Computed values

With HISS, we obtain for a Si vacancy with added 3 H near the interface of SiO2 on the polar faces of 4H-SiC (3.2 Å into the 4H-SiC from interface 1, the Si face, (0001), of 4H-SiC against SiO2) (remark: one site in one model; shallow levels aren't counted) a stable charge state at the VBM of 4H-SiC of 0.00 e and a stable defect charge in the n-type limit (EF = E_CBM) of 4H-SiC of -1 e.